Computed values

Calculations on Re substituting for As (6-fold site) in As2Se3 in C2/m (1 in 12) with MACE-MPA-0 (machine-learned potential) (remark: doubtful: it includes the strain energy of another functional's geometry) yield a substitution energy E_sub of 0.21 eV.